Computed values

Formula, Space group, System, Method, Remark, Substitutional energy [eV]
Ti3Pd5, No. 123, "cadmium-for-titanium substitution (CdTi) (next to 10 Pd and 4 Ti), 1 of 12 replaced", DFT (PBEsol), -, 1.34
Ta2Te3, -, "sulfur-for-tellurium substitution (STe) (site 2 of 3) in a sheet, 1 of 18 replaced", r2SCAN+SOC, doubtful: it includes the strain energy of another functional's geometry, -1.11
Ga2AlN3, No. 6, "mercury-for-aluminum substitution (HgAl) (site 2 of 2), 1 of 8 replaced", hybrid DFT (HSE06), doubtful: it includes the strain energy of another functional's geometry, 7.72
MgPbF6, No. 148, "bismuth-for-lead substitution (BiPb), 1 of 4 replaced", DFT (PBEsol), -, -0.34
AgGa2Se4, No. 111, "manganese-for-silver substitution (MnAg), 1 of 4 replaced", DFT (PBEsol), -, -0.71
Mn2CoSn, F-43m, "Cr substituting for Mn (next to 4 Mn and 4 Sn), 1 in 16", DFT (r2SCAN), "doubtful: the run may have ended in a false, metastable or unconverged electronic or spin state", 0.49
cadmium diarsenide, No. 98, "nickel-for-cadmium substitution (NiCd), 1 of 8 replaced", DFT (r2SCAN), -, 1.55
La3CuSiS7, No. 173, "gallium-for-silicon substitution (GaSi), 1 of 4 replaced", r2SCAN+D3(BJ)-ATM, -, 1.21